HfZrSn2Se8 (space group C2) by hybrid DFT (HSE06) (remark: doubtful: it includes the strain energy of another functional's geometry) → mixing energy relative to ZrSnSe₄ and HfSnSe₄ in the I-4 structure -0.012 meV per atom
fcc Co, neutral point defect Cᵢ, 27-atom simulation cell by RPBE → near-Fermi-level density of states (DOS, window half-width ≈ 0.4 eV) 1.076 states/eV per atom, spin polarisation in the vicinity of the Fermi level -60.47 %, total magnetic moment per cell 40.41 Bohr magnetons, maximum site-projected spin moment 1.706 Bohr magnetons
ordered Mg₀.₆Zn₀.₄O(110) surface (space group I4/mmm, No. 139), film thickness 8.6 Å by MACE-MPA-0 (machine-learned potential) → surface formation energy 0.71 J m⁻²
ordered Mg₀.₅Zn₀.₅Se (space group P6₃mc, No. 186) by DFT-LDA → hole conductivity effective mass (directional harmonic mean) 0.306 m_0
HfMn₃Fe₃SiGe₅ (space group P2, No. 3) by DFT (PBEsol) → average bond length from Ge to its 6 closest atoms 2.478 Å, average bond length from Si to its 6 closest atoms 2.567 Å
MnCoCuAl(110) surface (space group P4mm, No. 99), film thickness 8.3 Å by DFT (PBEsol) (remark: not the ground state; doubtful: it includes the strain energy of another functional's geometry) → surface formation energy 1.88 J m⁻²
CsO2 (space group I4/mmm), under -2% of biaxial strain in the (001) plane by DFT (r2SCAN) → near-Fermi-level density of states (DOS, window half-width ≈ 0.4 eV) 1.467 states/eV per atom
cubic Mg₂Ge, neutral point defect Va_Mg, 24-atom simulation cell, Mg-rich chemical potentials by MACE-MPA-0+D3(BJ) (machine-learned potential) → energy of formation 1.60 eV